{"compound": "ordered CuIn₀.₅Ga₀.₅O₂", "space_group": "P-3m1", "method": "AMSET without the carriers' screening of phonons (r2SCAN's bands fitted to HSE06's, with spin-orbit coupling)", "relative contribution of polar optical phonons to hole scattering in the pure crystal at 600 K [%]": 93, "p-type power factor anisotropy at 600 K (AMSET, best-axis peak over worst-axis value at the same doping)": 8.3, "(S²σ)_max for hole doping along the highest-PF axis (AMSET, T = 600 K) [μW/(cm K²)]": 19.9, "AMSET-predicted p-type electrical conductivity at a carrier density of 10¹⁹ cm⁻³ and T = 600 K [S/cm]": 3, "hole mobility at p = 10¹⁹ cm⁻³ and 600 K (AMSET) [cm2/V·s]": 2}
{"compound": "Ag2GeS3", "space_group": "Cmc21", "method": "AMSET without the carriers' screening of phonons (r2SCAN's bands fitted to HSE06's, with spin-orbit coupling)", "relative contribution of polar optical phonons to hole scattering in the pure crystal at 600 K [%]": 85, "p-type power factor anisotropy at 600 K (AMSET, best-axis peak over worst-axis value at the same doping)": 4.6, "(S²σ)_max for hole doping along the highest-PF axis (AMSET, T = 600 K) [μW/(cm K²)]": 9.0, "AMSET-predicted p-type electrical conductivity at a carrier density of 10¹⁹ cm⁻³ and T = 600 K [S/cm]": 9, "hole mobility at p = 10¹⁹ cm⁻³ and 600 K (AMSET) [cm2/V·s]": 6}
{"compound": "antiperovskite BiCa₃N", "space_group": "Pm-3m", "method": "AMSET without the carriers' screening of phonons (r2SCAN's bands fitted to HSE06's, with spin-orbit coupling)", "relative contribution of polar optical phonons to hole scattering in the pure crystal at 600 K [%]": 99, "p-type power factor anisotropy at 600 K (AMSET, best-axis peak over worst-axis value at the same doping)": 1.0, "(S²σ)_max for hole doping along the highest-PF axis (AMSET, T = 600 K) [μW/(cm K²)]": 6.6, "AMSET-predicted p-type electrical conductivity at a carrier density of 10¹⁹ cm⁻³ and T = 600 K [S/cm]": 132, "hole mobility at p = 10¹⁹ cm⁻³ and 600 K (AMSET) [cm2/V·s]": 82}
{"compound": "LaTeCl", "space_group": "P4/nmm", "method": "AMSET without the carriers' screening of phonons (r2SCAN's bands fitted to HSE06's, with spin-orbit coupling)", "relative contribution of polar optical phonons to hole scattering in the pure crystal at 600 K [%]": 99, "p-type power factor anisotropy at 600 K (AMSET, best-axis peak over worst-axis value at the same doping)": 2.3, "(S²σ)_max for hole doping along the highest-PF axis (AMSET, T = 600 K) [μW/(cm K²)]": 8.1, "AMSET-predicted p-type electrical conductivity at a carrier density of 10¹⁹ cm⁻³ and T = 600 K [S/cm]": 20, "hole mobility at p = 10¹⁹ cm⁻³ and 600 K (AMSET) [cm2/V·s]": 12}
{"compound": "RhSbTe", "space_group": "P2₁3", "method": "AMSET without the carriers' screening of phonons (r2SCAN's bands fitted to HSE06's, with spin-orbit coupling)", "relative contribution of polar optical phonons to hole scattering in the pure crystal at 600 K [%]": 83, "p-type power factor anisotropy at 600 K (AMSET, best-axis peak over worst-axis value at the same doping)": 1.0, "(S²σ)_max for hole doping along the highest-PF axis (AMSET, T = 600 K) [μW/(cm K²)]": 129.4, "AMSET-predicted p-type electrical conductivity at a carrier density of 10¹⁹ cm⁻³ and T = 600 K [S/cm]": 259, "hole mobility at p = 10¹⁹ cm⁻³ and 600 K (AMSET) [cm2/V·s]": 162}
{"compound": "ScInS3", "space_group": "Cmc21", "method": "AMSET without the carriers' screening of phonons (r2SCAN's bands fitted to HSE06's, with spin-orbit coupling)", "relative contribution of polar optical phonons to hole scattering in the pure crystal at 600 K [%]": 95, "p-type power factor anisotropy at 600 K (AMSET, best-axis peak over worst-axis value at the same doping)": 1.8, "(S²σ)_max for hole doping along the highest-PF axis (AMSET, T = 600 K) [μW/(cm K²)]": 4.8, "AMSET-predicted p-type electrical conductivity at a carrier density of 10¹⁹ cm⁻³ and T = 600 K [S/cm]": 12, "hole mobility at p = 10¹⁹ cm⁻³ and 600 K (AMSET) [cm2/V·s]": 8}
{"compound": "ZnSeO₃·H₂O", "space_group": "P2₁/c", "method": "AMSET without the carriers' screening of phonons (r2SCAN's bands fitted to HSE06's, with spin-orbit coupling)", "relative contribution of polar optical phonons to hole scattering in the pure crystal at 600 K [%]": 96, "p-type power factor anisotropy at 600 K (AMSET, best-axis peak over worst-axis value at the same doping)": 1.2, "(S²σ)_max for hole doping along the highest-PF axis (AMSET, T = 600 K) [μW/(cm K²)]": 2.3, "AMSET-predicted p-type electrical conductivity at a carrier density of 10¹⁹ cm⁻³ and T = 600 K [S/cm]": 1, "hole mobility at p = 10¹⁹ cm⁻³ and 600 K (AMSET) [cm2/V·s]": 0.0}
{"compound": "ordered Hg₀.₅Zn₀.₅Te", "space_group": "I-42d", "method": "AMSET without the carriers' screening of phonons (r2SCAN's bands fitted to HSE06's, with spin-orbit coupling)", "relative contribution of polar optical phonons to hole scattering in the pure crystal at 600 K [%]": 93, "p-type power factor anisotropy at 600 K (AMSET, best-axis peak over worst-axis value at the same doping)": 1.0, "(S²σ)_max for hole doping along the highest-PF axis (AMSET, T = 600 K) [μW/(cm K²)]": 12.5, "AMSET-predicted p-type electrical conductivity at a carrier density of 10¹⁹ cm⁻³ and T = 600 K [S/cm]": 45, "hole mobility at p = 10¹⁹ cm⁻³ and 600 K (AMSET) [cm2/V·s]": 28}
{"compound": "stannite CuZn2GaSe4", "space_group": "I-42m", "method": "AMSET without the carriers' screening of phonons (r2SCAN's bands fitted to HSE06's, with spin-orbit coupling)", "relative contribution of polar optical phonons to hole scattering in the pure crystal at 600 K [%]": 96, "p-type power factor anisotropy at 600 K (AMSET, best-axis peak over worst-axis value at the same doping)": 1.0, "(S²σ)_max for hole doping along the highest-PF axis (AMSET, T = 600 K) [μW/(cm K²)]": 17.0, "AMSET-predicted p-type electrical conductivity at a carrier density of 10¹⁹ cm⁻³ and T = 600 K [S/cm]": 25, "hole mobility at p = 10¹⁹ cm⁻³ and 600 K (AMSET) [cm2/V·s]": 16}
{"compound": "IrTe₆Br₃", "space_group": "R-3c", "method": "AMSET without the carriers' screening of phonons (r2SCAN's bands fitted to HSE06's, with spin-orbit coupling)", "relative contribution of polar optical phonons to hole scattering in the pure crystal at 600 K [%]": 95, "p-type power factor anisotropy at 600 K (AMSET, best-axis peak over worst-axis value at the same doping)": 1.4, "(S²σ)_max for hole doping along the highest-PF axis (AMSET, T = 600 K) [μW/(cm K²)]": 6.9, "AMSET-predicted p-type electrical conductivity at a carrier density of 10¹⁹ cm⁻³ and T = 600 K [S/cm]": 12, "hole mobility at p = 10¹⁹ cm⁻³ and 600 K (AMSET) [cm2/V·s]": 8}
{"compound": "Bi₂CaTe₄", "space_group": "R-3m", "method": "AMSET without the carriers' screening of phonons (r2SCAN's bands fitted to HSE06's, with spin-orbit coupling)", "relative contribution of polar optical phonons to hole scattering in the pure crystal at 600 K [%]": 93, "p-type power factor anisotropy at 600 K (AMSET, best-axis peak over worst-axis value at the same doping)": 7.8, "(S²σ)_max for hole doping along the highest-PF axis (AMSET, T = 600 K) [μW/(cm K²)]": 4.3, "AMSET-predicted p-type electrical conductivity at a carrier density of 10¹⁹ cm⁻³ and T = 600 K [S/cm]": 76, "hole mobility at p = 10¹⁹ cm⁻³ and 600 K (AMSET) [cm2/V·s]": 35}
{"compound": "uklonskovite (NaMg(SO₄)F·2H₂O)", "method": "AMSET without the carriers' screening of phonons (r2SCAN's bands fitted to HSE06's, with spin-orbit coupling)", "relative contribution of polar optical phonons to hole scattering in the pure crystal at 600 K [%]": 88, "p-type power factor anisotropy at 600 K (AMSET, best-axis peak over worst-axis value at the same doping)": 24.2, "(S²σ)_max for hole doping along the highest-PF axis (AMSET, T = 600 K) [μW/(cm K²)]": 0.6, "AMSET-predicted p-type electrical conductivity at a carrier density of 10¹⁹ cm⁻³ and T = 600 K [S/cm]": 0.00, "hole mobility at p = 10¹⁹ cm⁻³ and 600 K (AMSET) [cm2/V·s]": 0.0}
{"compound": "Ag2GaBS4", "space_group": "I-4", "method": "AMSET without the carriers' screening of phonons (r2SCAN's bands fitted to HSE06's, with spin-orbit coupling)", "relative contribution of polar optical phonons to hole scattering in the pure crystal at 600 K [%]": 87, "p-type power factor anisotropy at 600 K (AMSET, best-axis peak over worst-axis value at the same doping)": 4.0, "(S²σ)_max for hole doping along the highest-PF axis (AMSET, T = 600 K) [μW/(cm K²)]": 17.2, "AMSET-predicted p-type electrical conductivity at a carrier density of 10¹⁹ cm⁻³ and T = 600 K [S/cm]": 8, "hole mobility at p = 10¹⁹ cm⁻³ and 600 K (AMSET) [cm2/V·s]": 5}
{"compound": "MgCu₂GeTe₄", "space_group": "I-42m", "method": "AMSET without the carriers' screening of phonons (r2SCAN's bands fitted to HSE06's, with spin-orbit coupling)", "relative contribution of polar optical phonons to hole scattering in the pure crystal at 600 K [%]": 86, "p-type power factor anisotropy at 600 K (AMSET, best-axis peak over worst-axis value at the same doping)": 1.0, "(S²σ)_max for hole doping along the highest-PF axis (AMSET, T = 600 K) [μW/(cm K²)]": 34.9, "AMSET-predicted p-type electrical conductivity at a carrier density of 10¹⁹ cm⁻³ and T = 600 K [S/cm]": 156, "hole mobility at p = 10¹⁹ cm⁻³ and 600 K (AMSET) [cm2/V·s]": 97}
{"compound": "ordered ZnSn₀.₅Ge₀.₅P₂", "space_group": "I-4", "method": "AMSET without the carriers' screening of phonons (r2SCAN's bands fitted to HSE06's, with spin-orbit coupling)", "relative contribution of polar optical phonons to hole scattering in the pure crystal at 600 K [%]": 85, "p-type power factor anisotropy at 600 K (AMSET, best-axis peak over worst-axis value at the same doping)": 1.0, "(S²σ)_max for hole doping along the highest-PF axis (AMSET, T = 600 K) [μW/(cm K²)]": 57.0, "AMSET-predicted p-type electrical conductivity at a carrier density of 10¹⁹ cm⁻³ and T = 600 K [S/cm]": 90, "hole mobility at p = 10¹⁹ cm⁻³ and 600 K (AMSET) [cm2/V·s]": 56}
{"compound": "ordered CuIn₀.₅Ga₀.₅Te₀.₅S₁.₅", "space_group": "P1", "method": "AMSET without the carriers' screening of phonons (r2SCAN's bands fitted to HSE06's, with spin-orbit coupling)", "relative contribution of polar optical phonons to hole scattering in the pure crystal at 600 K [%]": 95, "p-type power factor anisotropy at 600 K (AMSET, best-axis peak over worst-axis value at the same doping)": 1.2, "(S²σ)_max for hole doping along the highest-PF axis (AMSET, T = 600 K) [μW/(cm K²)]": 22.9, "AMSET-predicted p-type electrical conductivity at a carrier density of 10¹⁹ cm⁻³ and T = 600 K [S/cm]": 27, "hole mobility at p = 10¹⁹ cm⁻³ and 600 K (AMSET) [cm2/V·s]": 17}